First-principles data

Formula; Space group; Method; Magnetization M [μB/atom]
orthorhombic KBeMnS3; Cmcm, #63; r²SCAN; 0.00
LiLa2MnSe5; Cmc21; r²SCAN; 0.00
orthorhombic Ca2MnO4; Pbam, #55; r²SCAN+U; 0.00
orthorhombic Zr3Mn2Ga6; Pmmn, #59; r²SCAN; 0.00
Ac2HgPuO8; P2/m; r²SCAN; 0.00
monoclinic Ni2Rh6Pt; C2/m, #12; r²SCAN; 0.47
monoclinic NaAg2GeF8; P2/m, #10; r²SCAN+rVV10; 0.00
cubic Sr12Ga6Sn; Im-3, #204; r²SCAN; 0.23
monoclinic Ca2LaRhO6; P21/c, #14; r²SCAN; 0.20
tetragonal VNiGa; I4mm, #107; r²SCAN; 0.00
monoclinic RhV2S4; C2/m, #12; r²SCAN; 0.00
orthorhombic NaBaFe4As4; Cmmm, #65; r²SCAN; 0.00
monoclinic Mg3CrI8; C2/m, #12; r²SCAN+U+rVV10; 0.33
Ni9Ga2Ge; P4/mmm; r²SCAN; 0.19
V6O7F5; Pm; r²SCAN+U; 0.61
ZrNi2Ga2; P4/nmm; r²SCAN; 0.03